Q: What does HISS give for the N_O defect in a-In-Ga-Zn-O with a cation ratio of In:Ga:Zn = 3:2:1 (mean across sites, E$_F$ at CBM, reservoirs ½N$_2$ and ½O$_2$) (remark: a learned potential made the glass; not checked against measurements, and a related check on crystals missed)?
A: The formation energy in charge state +1 is 6.15 eV and the formation energy in charge state -1 is 3.55 eV.

Task: estimate the a collision-limit estimate on CCSD(T)//PBE0-D3(BJ) result for the gas-phase reaction RuH2(PF3)4 → RuH2(PF3)3 + PF3 (remark: not checked against measurements).
Answer: maximum possible log10 k∞ at 200 °C, k∞ in s⁻¹ -2.3, maximum possible log10 k∞ at 300 °C, k∞ in s⁻¹ 1.4 and maximum possible log10 k∞ at 400 °C, k∞ in s⁻¹ 4.0